Compound	Functional	Remark	Result
cubic BaZrO₃(100) on top of monoclinic BiSe₂(100)	r2SCAN+rVV10 with HSE06 band edges	-	valence offset (film less substrate) -1.83 eV; conduction offset (film less substrate) 1.90 eV
Ge(110) with a Ti₅Si₃ overlayer	r2SCAN	-	interface energy 1.14 J/m²
P21/c MoO2(10-1) on Pnma TiSi(110)	r2SCAN+rVV10	-	work of separation 2.11 J/m²; shortest distance across 1.70 Å; contact potential 1.99 eV
BAs(110) with a Ru overlayer	r2SCAN with HSE06 band edges	this method failed a lab check: a barrier's change between two contacts on one III–V crystal; this method failed a lab check: a barrier's change between two nitrides or other such compounds on Si or Ge	electron barrier 1.26 eV; hole barrier 0.497 eV
I4/m Hf5Te4(100) on Fm-3m HoS(100), fit 2	r2SCAN+rVV10	-	work of separation 0.471 J/m²; shortest distance across 3.10 Å; contact potential 1.53 eV
InGaAs (In fraction 0.75)/InAs interface, (110) orientation, at the in-plane lattice constant of In₀.₇₅Ga₀.₂₅As	HSE06 + spin-orbit coupling	-	electron barrier from the first layer into the second 0.0263 eV; hole barrier from the first layer into the second -0.0844 eV; theoretical first layer's gap 0.421 eV; theoretical second layer's gap 0.362 eV
cubic TiW(111) [bcc (111)]/fcc Ag(111) junction	r2SCAN+rVV10	-	work of separation 2.71 J/m²; shortest distance across 2.68 Å; contact potential -1.23 eV
amorphous Al0.8Ti0.2O1.6 on GaN	r2SCAN	a learned potential made the glass	insulator density 3.04 g/cm³; insulator's optical permittivity 3.06